Crystal; Space group; Theory; Volume-normalised absorption cross-section of a small spherical particle in water over 400–700 nm [μm²/μm³]; Volume-normalised absorption cross-section of a small spherical particle in water over 700–1350 nm [μm²/μm³]
BaSn; No. 141; DFT-r2SCAN; 15; 5.3
Ba2PdAuBi2; No. 187; r2SCAN+rVV10; 19; 5.3
CaMg2Au2Al2; R-3m; DFT-r2SCAN; 26; 5.4
Ag4SeF2; Fdd2; DFT-r2SCAN; 8.2; 3.6
SrRh2Zn3; No. 63; DFT-r2SCAN; 24; 5.6
HfNi2Cu; No. 139; DFT-r2SCAN; 12; 3.9
TiCrGe; No. 189; DFT-r2SCAN; 13; 4.7
Ni5Pt2GaSi2; No. 127; DFT-r2SCAN; 18; 3.7
Ti6CP2; No. 189; DFT-r2SCAN; 16; 3.5
Li2B24C; P-4n2; DFT-r2SCAN; 9.8; 14
Fe3Si; No. 221; DFT-r2SCAN; 17; 5.3
MgRhGa; P-62m; DFT-r2SCAN; 20; 4.1
FeCo2Ni; No. 67; DFT-r2SCAN; 13; 4.4
ScRh4Zn8; I4/mmm; DFT-r2SCAN; 20; 6.2
Rh5ZnIn4; No. 123; DFT-r2SCAN; 18; 6.3
MnTeO2; No. 166; r2SCAN+U; 36; 5.6
AlZr3N2; No. 194; DFT-r2SCAN; 17; 3.6
La3NiRh2InSn2; No. 38; DFT-r2SCAN; 14; 4.5
Pd2PtAgAu4; No. 123; DFT-r2SCAN; 21; 5.0
VSn4; No. 229; DFT-r2SCAN; 12; 3.3
Ca2NiZn2; C2/m; DFT-r2SCAN; 24; 5.6
SrRuIn4; No. 51; DFT-r2SCAN; 14; 5.2
Sr2AgAu3Al4; No. 115; DFT-r2SCAN; 25; 4.9
Ni2Cu2Ga; No. 12; DFT-r2SCAN; 21; 5.5
Hf4C3N; No. 166; DFT-r2SCAN; 13; 13
HoGa3; No. 194; DFT-r2SCAN; 9.6; 3.0
Mg5PtAg4; No. 123; DFT-r2SCAN; 15; 2.3
MgIn2; No. 10; DFT-r2SCAN; 4.2; 1.1
Sc3Ni2Ru; No. 123; DFT-r2SCAN; 18; 7.2
Hf3PdAl3Si2; No. 189; DFT-r2SCAN; 12; 4.6
ZrNbTc2; P4/mmm; DFT-r2SCAN; 7.1; 5.5
BaLaRh; No. 166; r2SCAN+rVV10; 18; 7.8